gaseous InMe(hfac) (name: (hexafluoroacetylacetonato)(methyl)indium) was studied in G0W0@ωB97X-D3(BJ)//ωB97X-D3(BJ) (remark: not checked against measurements), where its vertical ionization energy from occupied level 31 (counted from the HOMO, degenerate levels as one) equals 32.8 eV, its vertical ionization energy from occupied level 32 (counted from the HOMO, degenerate levels as one) equals 38.5 eV and its vertical ionization energy from occupied level 33 (counted from the HOMO, degenerate levels as one) equals 41.0 eV. Within G0W0@ωB97X-D3(BJ)//ωB97X-D3(BJ), gaseous Co(CO)2(NO)(PMe3) (name: dicarbonyl(nitrosyl)(trimethylphosphine)cobalt) (remark: not checked against measurements; spin-contaminated) is found to have a vertical ionization energy from occupied level 31 (counted from the HOMO, degenerate levels as one) of 20.2 eV, a vertical ionization energy from occupied level 32 (counted from the HOMO, degenerate levels as one) of 21.7 eV, a vertical ionization energy from occupied level 33 (counted from the HOMO, degenerate levels as one) of 23.0 eV, a vertical ionization energy from occupied level 34 (counted from the HOMO, degenerate levels as one) of 24.9 eV, a vertical ionization energy from occupied level 35 (counted from the HOMO, degenerate levels as one) of 34.4 eV and a vertical ionization energy from occupied level 36 (counted from the HOMO, degenerate levels as one) of 35.3 eV. Within G0W0@ωB97X-D3(BJ)//ωB97X-D3(BJ), gaseous Rh(thd)(CO)2 (name: dicarbonyl(2,2,6,6-tetramethyl-3,5-heptanedionato)rhodium) (remark: not checked against measurements) is found to have a vertical ionization energy from occupied level 31 (counted from the HOMO, degenerate levels as one) of 19.2 eV, a vertical ionization energy from occupied level 32 (counted from the HOMO, degenerate levels as one) of 19.5 eV, a vertical ionization energy from occupied level 33 (counted from the HOMO, degenerate levels as one) of 20.9 eV, a vertical ionization energy from occupied level 34 (counted from the HOMO, degenerate levels as one) of 22.4 eV, a vertical ionization energy from occupied level 35 (counted from the HOMO, degenerate levels as one) of 23.7 eV and a vertical ionization energy from occupied level 36 (counted from the HOMO, degenerate levels as one) of 25.8 eV.